We ran r²SCAN+rVV10 on the reaction O-H* + Ru(EtCp)(NC4H4) → O-Ru(NC4H4)* + EtCpH (Ru(EtCp)(NC4H4) = (ethylcyclopentadienyl)(pyrrolyl)ruthenium) on methyl-functionalized amorphous SiO2 (model of SiOCH) with 2.8 Si-CH3/nm² and 1.4 OH/nm² (slab cell with a surface area of 1.45 nm²) (remark: one patch of a glass that a learned potential made; the slab may have a lower form) and found that its dTS(H–C) of the bond formed in the reaction is 1.15 angstrom, its dTS(Ru–O) of the bond formed in the reaction is 2.79 angstrom, its dTS(O–H) of the bond cleaved in the reaction is 1.78 angstrom and its lower bound for the imaginary normal-mode frequency of the first-order saddle point is 258 1/cm.